Calculated properties

1. FeCo4Ge, slab model of the (100) surface, about 15 Å thick (on the ordered crystal's own axes), with Ni for the outermost Co: HSE calculated bandgap 0.00 eV
2. Ag2In2STe2Se (space group C2, monoclinic): rSCAN calculated bandgap 0.57 eV
3. Ga4Se3S (space group Cm), sheet, 1 layer: LDA calculated bandgap 1.97 eV
4. Mg2HfZn3, (101) film, about 12 Å thick ({310} on the underlying cubic axes): GGA-PBEsol calculated bandgap 0.00 eV